[PBEsol] SrIrCoO6 (space group P312), neutral O interstitial, 27-atom cell: N(E) within ~0.4 eV of E_F = 0.688 states/eV per atom, spin polarization near the Fermi level = 0.91 %, total spin moment per cell = 1.603 μB, largest single-site spin moment (m_max) = 0.268 μB
[HSE06] Y4CNSe2 (space group P2/m, #10), neutral Se-site vacancy (VSe) (site 2 of 2), 32-atom cell, from the pure elements (remark: doubtful: it includes the strain energy of another functional's geometry): defect formation energy = 4.25 eV
[PBEsol] delafossite YCuO2 (space group R-3m), Rh substituting for Cu, 14.3% Rh (remark: doubtful: differences from other cells or methods may come from unequal k-meshes, smearings or other settings): largest single-site spin moment (m_max) = 1.222 μB
[vdW-DF-C09] Co4InO8 (space group F-43m), Ir substituting for Co, 1 in 8: N(E) within ~0.4 eV of E_F = 0.849 states/eV per atom, spin polarization near the Fermi level = -22.91 %, total spin moment per cell = 1.798 μB, largest single-site spin moment (m_max) = 0.258 μB
[r2SCAN] TiKPSe5 (110) (space group C2/m, #12), 13.5 Å film: EA = 4.72 eV
[r2SCAN] MnCo3Ga4 (space group P4/mmm), Ir substituting for Co (8-fold site), 1 in 12 (remark: doubtful): largest single-site spin moment (m_max) = 3.363 μB
[mBEEF] Ga7P3As4 (space group Imm2, #44), Be substitutional on Ga (BeGa) (site 4 of 7), 1 in 14 (remark: doubtful: it includes the strain energy of another functional's geometry): energy of substitution = 0.91 eV
[r2SCAN] InTi2N MAX phase (10-10), 10.6 Å film: E_surf = 2.29 J/m²
[HSE06+D3] ScSbSe2S (space group Pm, #6): V/N = 25.6 Å3/atom
[r2SCAN] Ir2Ta3Zr3 (space group R32, #155): ΔH_f = -0.46 eV/atom
[PBEsol] Al3IrNb2, thin film exposing the (10-10) face, about 9 Å thick (on the ordered crystal's own axes), with Cu for the outermost Al: N(E) within ~0.2 eV of E_F = 0.481 states/eV per atom
[EAM (force field)] MgAg2Cu (space group I-4m2), (100) surface, 7.9 Å film: E_surf = 0.85 J/m²
[r2SCAN] TiV2Sn (space group P42/mmc), neutral Ti vacancy, 32-atom cell, from the pure elements: defect formation energy = 1.31 eV
[PBEsol] TaNiSr2O6 (space group I4/m, #87), neutral O-site vacancy (VO) (6-fold site), 40-atom cell: N(E) within ~0.4 eV of E_F = 0.197 states/eV per atom, spin polarization near the Fermi level = 56.81 %, total spin moment per cell = 3.974 μB, largest single-site spin moment (m_max) = 1.119 μB
[PBEsol] RhNiF6 (space group P312, #149): a = 4.770 Å, cell parameter along the c axis = 4.511 Å, ρ_calc = 5.149 g/cm^3, average nearest-neighbor distance = 1.938 Å, shortest interatomic distance = 1.935 Å
[HSE06+D3(BJ)] W2TaS6 (space group Cm, #8): N(E) within ~0.4 eV of E_F = 0.201 states/eV per atom